Calculated properties

## SiO2 (P6222)
BKS (force field) results
energy relative to the P6322 structure: -71.82 meV/atom